HSE06 gives In2Au3PdCa2 in P3m1 (-1% biaxial strain parallel to (0001)) a mean density of states in a window of roughly ±0.2 eV centred on EF of 0.406 states/eV per atom.
r2SCAN gives AlHg7 in Fm-3m a length of lattice vector a of 9.259 angstrom, a mass per unit volume of 11.97 g cm⁻³ and an avg. NN distance rNN of 3.274 angstrom.
PET-OMat-S (machine-learned potential) gives VTe in Cmcm (remark: doubtful: it relaxed to a cell whose proportions differ from the given one's by over 8%) a formation energy from the elements of -0.2 eV/atom.
PET-OMAD-S (machine-learned potential) gives ordered PbZnS0.5Se1.5 in P3m1 a formation energy from the elements of -0.4 eV/atom.
r2SCAN predicts that AgPd2Sr2 in P4/mbm has a structural energy difference relative to the Immm form of 82.40 meV atom⁻¹.
TASK gives Al2Ga4AsSb5 in C2 a hole effective mass mh* harmonically averaged over directions of 0.168 m₀.
r2SCAN predicts that Sn5Co2Lu4 in C2/m has an average first-shell bond length around the Lu site of 3.335 angstrom.
PET-OMat-S (machine-learned potential) predicts that SnSi4Ge4C in Cm (+0.75% biaxial strain parallel to (100)) has a volume per atom of 21 Å3/atom.
PBEsol gives ordered PbZn2S0.5Se2.5 in Cm a volume per atom of 26 Å3/atom.
WC gives TaInO4 in Pnc2 a calculated VBM–CBM gap of 3.3 eV.
OFR2 gives AuFeTi4 in P4/mmm (remark: doubtful: it includes the strain energy of another functional's geometry) a formation energy from the elements of -0.3 eV/atom.
PBEsol+U gives V2CuO6 in P-1 (-1.6% biaxial strain parallel to (001)) a magnetic moment of 0.1 μB/atom.